First-principles data

At the r²SCAN level, a Zn atom (bonded to 4 O; 3.52 Å from the defect) at an O vacancy (charge 0; the missing O was bonded to 2 In and 2 Ga; nearest metals Ga at 1.6 Å, In at 2.0 Å, In at 2.2 Å, Ga at 2.2 Å and Zn at 3.5 Å) in amorphous In-Ga-Zn oxide (In:Ga:Zn = 2:3:1) (remark: such values missed their lab check; a learned potential made the glass) shows a quadrupole coupling C_Q of ⁶⁷Zn of 28.6 MHz and a field-gradient asymmetry η of 0.73.
According to r²SCAN, a Zn atom (bonded to 4 O; 3.35 Å from the defect) at interstitial H (charge -1; as H on metal; nearest metals Zn at 1.6 Å, Ga at 1.7 Å, Ga at 3.1 Å, Zn at 3.2 Å and Zn at 3.4 Å) in amorphous Ga-Zn oxide (Ga:Zn = 1:5) (remark: such values missed their lab check; a learned potential made the glass; usually not the lowest form at this charge) has a quadrupole coupling C_Q of ⁶⁷Zn of -21.7 MHz and a field-gradient asymmetry η of 0.47.
According to r²SCAN, a Zn atom (bonded to 4 O; 2.62 Å from the defect) at interstitial H (charge +1; as a hydroxyl; nearest metals Zn at 2.4 Å, Zn at 2.4 Å, Zn at 2.6 Å, Ga at 2.7 Å and Zn at 2.7 Å) in Ga-Zn-O in the amorphous phase (Ga:Zn at. ratio 1:1) (remark: such values missed their lab check; a learned potential made the glass; includes a lasting rearrangement of the glass; the sign means little, as η is near 1) has a quadrupole coupling C_Q of ⁶⁷Zn of 20.3 MHz and a field-gradient asymmetry η of 0.96.
At the HSE06 on r2SCAN geometries level, a Zn atom (bonded to 4 O; 2.84 Å from the defect) at interstitial H (charge +1; as a hydroxyl; nearest metals Zn at 2.3 Å, Zn at 2.4 Å, Zn at 2.5 Å, Ga at 2.8 Å and Zn at 2.8 Å) in a-In–Ga–Zn–O with cation ratio In:Ga:Zn = 1:3:6 (remark: such values missed their lab check; a learned potential made the glass) shows a quadrupole coupling C_Q of ⁶⁷Zn of -17.7 MHz.